DFT results

With HSE06, we obtain for a Zr atom (bonded to 5 O at 2.05 to 2.15 Å; 2.4 Å from the defect's centre; 1.0 Å into the amorphous ZrO2 from the interface) at an O vacancy (charge -2; 1.9 Å into the amorphous ZrO2 from the interface) in a stack of a-ZrO2/a-Al2O3 stack (remark: one small model of the interface; the atoms were relaxed in a higher electronic state) a zirconium partial atomic charge (IAO scheme, ground state) of 1.20 e.

Calculations on a Zr atom (bonded to 6 O at 1.95 to 2.46 Å and 1 H at 1.98 Å; bonded to the added H; 1.4 Å into the amorphous ZrO2 from the interface) at interstitial H (charge -1; 3.1 Å into the amorphous ZrO2 from the interface) in a stack of a-ZrO2/a-SiO2 stack with HSE06 (remark: one small model of the interface) yield a zirconium partial atomic charge (IAO scheme, ground state) of 1.55 e.

With HSE06, we obtain for a Zr atom (bonded to 1 H at 2.04 Å and 6 O at 2.05 to 2.28 Å; bonded to the added H; 1.4 Å into the orthorhombic Hf0.5Zr0.5O2 from the interface) at an O vacancy with added 2 H (charge 0; 0.3 Å into the amorphous SiO2 from the interface) in a stack of interface model of orthorhombic Hf0.5Zr0.5O2(100) on a-SiO2 (remark: one small model of the interface; the alloy is an ordered stand-in; atoms move off their sites) a zirconium partial atomic charge (IAO scheme, ground state) of 1.61 e.